First-principles data

r2SCAN gives Y<sub>2</sub>Co<sub>3</sub>Al (space group R-3m, rhombohedral) (nonmagnetic calculation) a formation enthalpy of -0.12 eV per atom.

r2SCAN+rVV10 gives Sr<sub>3</sub>AlSb<sub>3</sub> (space group Cmce, orthorhombic) a net spin moment of 0.00 μ_B/atom.

r2SCAN predicts that CaCu2Zn3 (space group P6/mmm) has a degree of elongation of the equilibrium particle shape of 1.27, a Wulff shape flatness of 1, a percentage of total facet area from the dominant form in the equilibrium morphology of 34 %, a weighted surface energy of the Wulff shape of 1.17 J/m², a formation energy at a particle size of 5 nm of -0.092 eV per atom and a particle sphericity from the Wulff construction of 0.96.

G₀W₀@r2SCAN (with r2SCAN's spin-orbit coupling added) predicts that double perovskite Sr<sub>2</sub>LaBiO<sub>6</sub> has a calculated minimum direct band gap (G0W0+SOC) of 4.35 eV and a smallest vertical gap minus band gap by single-shot GW including spin-orbit effects of 0.36 eV.

HSE06 gives In3AsP2 (space group Cc) a calculated bandgap energy of 1.02 eV.

RPBE predicts that the (120) surface of Pd<sub>7</sub>Au<sub>4</sub>Cd (space group P-1, triclinic) has a vacuum work function of 4.94 eV.

r2SCAN+rVV10 gives the (010) surface of Eu (space group Cmme, orthorhombic) a surface energy of 0.67 J/m².

HSE06 gives ReAl<sub>15</sub>C<sub>8</sub> (space group P3m1, trigonal) a calculated bandgap energy of 0.00 eV.

r2SCAN+rVV10 predicts that α-Sr has a formation enthalpy of 0.00 eV per atom.

r2SCAN+rVV10 gives La<sub>3</sub>Bi<sub>2</sub>Te (space group Immm, orthorhombic) a net spin moment of 0.00 μ_B/atom.

HSE06 gives ZnGa<sub>8</sub>V<sub>7</sub>O<sub>24</sub> (space group P-3m1, trigonal) (remark: the magnetic order is undecided) a net spin moment of 0.33 μ_B/atom.

r2SCAN predicts that InF3 (space group R-3c) has a shear modulus of elasticity of 22 GPa and a Young's modulus of 49 GPa.

HSE06 predicts that zircon-type YAsO<sub>4</sub> (space group I4<sub>1</sub>/amd, tetragonal) has a calculated bandgap energy of 6.14 eV.

r2SCAN+U+rVV10 gives Cu5FeO8 (space group F-43m) a calculated direct gap E<sub>g</sub>^dir of 0.47 eV.

r2SCAN predicts that Ba3PdAs2 (space group R-3m) has a volumetric mass density of 5.31 g cm⁻³, an energy above the convex hull of competing phases of 14 meV per atom and a cohesion energy of 3.83 eV per atom.

RPBE gives the (001) surface of Hf<sub>2</sub>Zn (space group I4/mmm, tetragonal) a ΔE_H (RPBE) of -0.63 eV.

r2SCAN+rVV10 gives a V<sub>Ag</sub><sup>×</sup> center in AgCuZnSiTe<sub>4</sub> (space group I-4, tetragonal) (Ag-rich limit) an E<sub>form</sub> of 0.26 eV.

r2SCAN predicts that Co3Ni5 (space group P2/m) has a net spin moment of 1.15 μ_B/atom.

r2SCAN gives La<sub>6</sub>MoO<sub>12</sub> (space group R-3, rhombohedral) an ε<sub>s</sub> of 31.5.

r2SCAN predicts that La2OSe2 (space group P21/c) has a shear modulus of elasticity of 32 GPa and a Young's modulus of 85 GPa.

r2SCAN predicts that NiPd4Al (space group Cmmm) has a net spin moment of 0.00 μ_B/atom.

r2SCAN+rVV10 gives Ca<sub>3</sub>AsN (space group Pnma, orthorhombic) a shear modulus of elasticity of 50 GPa and a Young's modulus of 121 GPa.

r2SCAN predicts that LaAg<sub>2</sub>Ga<sub>3</sub> (space group P6/mmm, hexagonal) has a B<sub>0</sub> of 85 GPa.

r2SCAN+rVV10 predicts that Na<sub>3</sub>SI (space group Pnma, orthorhombic) has a volumetric mass density of 2.66 g cm⁻³, an energy above the convex hull of competing phases of 44 meV per atom and a cohesion energy of 2.89 eV per atom.

r2SCAN predicts that a He<sub>i</sub> center in TaTe<sub>4</sub> (space group P4/mcc, tetragonal) has a binding energy (BE) of one additional He atom of -0.06 eV, a V(host + one He atom) − V(host) of 10.9 Å^3 and a net spin moment change of the simulation cell after inserting one helium atom of 0.00 μB.

PET-MAD, on structures that it relaxed and DFT didn't predicts that the (001) surface of HfPd<sub>12</sub>Pb<sub>3</sub> (space group P4/mmm, tetragonal) (remark: on the Pd side of (001), nearest to Pd) has an activation energy for H<sub>2</sub>* dissociation (ML potential energies and geometries) of 0.10 eV, an E<sub>TS</sub> for H<sub>2</sub> dissociation (relaxed and evaluated with an ML potential) of -0.07 eV and a H<sub>2</sub> dissociation final-state energy E<sub>FS</sub> (adjacent fragments, ML potential energies and geometries) of -0.45 eV.

r2SCAN gives the (013) surface of ZrTiMo (space group Imma, orthorhombic) a vacuum work function of 3.74 eV.

r2SCAN+rVV10 gives TbVO3 (space group Pnma) (remark: 4f moments left out) a net spin moment of 0.00 μ_B/atom.

r2SCAN+rVV10 gives CuHgInTe3 (space group Cm) a volume per atom of 31.4 Å³ per atom.

r2SCAN predicts that the (101) surface of CoNiSi<sub>2</sub> (space group P2<sub>1</sub>/m, monoclinic) (nonmagnetic calculation) has a surface energy of 2.25 J/m².

the study of a defect (r2SCAN+rVV10, along one configuration coordinate) gives Sb on Te's site in Mg2TeSe (space group R3m) a full width at half-maximum (FWHM) of the defect-related PL band at room temperature of 0.37 eV and a defect Huang-Rhys factor S of 16.4.

HSEsol gives La11YAu12Bi16 (space group P-4) a volume per atom of 26.8 Å³ per atom.